Calculated properties

In5N2PSb2 in C2/m / GGA-PBEsol / mean distance between the nitrogen site and the 6 closest atoms: 2.458 Å
Ca3I2MgNP in Pm / r²SCAN / mean distance between the nitrogen site and the 6 closest atoms: 2.500 Å
La6N2Se3S in C2 / r²SCAN / mean distance between the nitrogen site and the 6 closest atoms: 2.729 Å